DFT results

## Rb2Sc2NpS6 (C2/m, No. 12)
r²SCAN+rVV10 results
mean Bader charge (Rb): 0.82 e
mean Bader charge (Sc): 1.88 e
mean Bader charge (Np): 2.04 e
mean Bader charge (S): -1.24 e

## Ti4NbCo (C2/m, No. 12)
r²SCAN results
mean Bader charge (Ti): 0.69 e
mean Bader charge (Nb): -0.92 e
mean Bader charge (Co): -1.85 e

## C3H4N6O2 (P21/c, No. 14)
r²SCAN+rVV10 results
mean Bader charge (C): 0.76 e
mean Bader charge (H): 0.12 e
mean Bader charge (O): -0.49 e
mean Bader charge (N): -0.30 e

## Sr2PtO4 (Pbam, No. 55)
r²SCAN results
mean Bader charge (Sr): 1.57 e
mean Bader charge (Pt): 1.48 e
mean Bader charge (O): -1.16 e

## Ta3Ni2Pt3 (Immm, No. 71)
r²SCAN results
mean Bader charge (Ta): 1.33 e
mean Bader charge (Ni): -0.26 e
mean Bader charge (Pt): -1.15 e

## Rb2Hg3Cl8 (C2/m, No. 12)
r²SCAN+rVV10 results
mean Bader charge (Rb): 0.88 e
mean Bader charge (Hg): 0.90 e
mean Bader charge (Cl): -0.56 e

## La6AuAs5 (C2/m, No. 12)
r²SCAN+rVV10 results
mean Bader charge (La): 1.62 e
mean Bader charge (Au): -1.14 e
mean Bader charge (As): -1.72 e

## Cu4SbP10 (R3m, No. 160)
r²SCAN results
mean Bader charge (Cu): 0.23 e
mean Bader charge (Sb): 0.43 e
mean Bader charge (P): -0.14 e